First-principles data

- ordered Hg<sub>0.4</sub>Cd<sub>0.6</sub>S in R3m: DFT (PBEsol) volume 25.0 Å³/atom